We ran rev-vdW-DF2 on the reaction Ru(dmbd)(CO)3* → Ru(dmbd)(CO)2* + CO* on Ru(0001) precovered with 0.6 dmbd per nm² (1.59 nm² cell, dmbd: 2,3-dimethylbutadiene) and found that its d(Ru–C) at the transition state for the bond being cleaved is 2.53 Å, its magnitude of the imaginary vibrational wavenumber at the saddle point, slab kept rigid is 81 cm^-1, its Bader charge on the adsorbate in the transition state (net) is -1.32 e and its ZPVE correction to the forward barrier height is 0.03 eV.